Computed values

According to PBEsol, La2CaSnO6 (space group R-3) has a shear modulus (VRH average) of 53.79 GPa, a Hill-averaged Young's modulus of 137.5 GPa, an elastic modulus C11 of 216.7 GPa, an elastic modulus C12 of 95.33 GPa and an elastic modulus C13 of 45.74 GPa.